Crystal; Space group; Case; Method; Density of broken bonds [per nm²]; Longitudinal elastic stiffness along the plane's normal [GPa]
columbium carbide (NbC); Fm-3m; mode I cleavage on (111), cut between atomic planes 1.29 Å apart, with C outermost on one side and Nb on the other; DFT (r2SCAN); 34.5; 552
TiSi2; Fddd; cleavage on the (010) plane, C54 structure, axes b < a < c, cut between atomic planes 1.20 Å apart, with Ti and Si outermost on both sides; DFT (r2SCAN); 51.3; 338
platinum dialuminide (PtAl2); Fm-3m; mode I cleavage on (111), fluorite-type structure, cut between atomic planes 1.70 Å apart, with Al outermost on both sides; DFT (r2SCAN); 33.2; 210